DFT results

- hafnium oxyphosphate (Hf2O(PO4)2) (space group Cmce): r2SCAN mean electron mass 1.70 electron masses